| formula | case | theory | remark | quadrupole coupling C_Q of ²H [MHz] | field-gradient asymmetry η |
|---|---|---|---|---|---|
| low-density amorphous structure of InGaZnO4 at 4.75 grams per cubic centimetre | H atom (neighbours Ga at 1.55 Å (which has 3 O); nearest O at 2.69 and 2.82 Å) at an O vacancy holding one H (charge -1; as H on metal; the missing O was bonded to 2 In and 1 Ga; nearest metals Ga at 1.7 Å, In at 2.6 Å, Ga at 3.2 Å, Zn at 3.3 Å and In at 3.5 Å) | HSE06 on r2SCAN geometries | such values missed their lab check, which had only other elements; a learned potential made the glass; it may ionize in a larger cell; metals trap two of the electrons, and in HSE06 such forms are almost never as stable as charge +1 | 0.077 | 0.02 |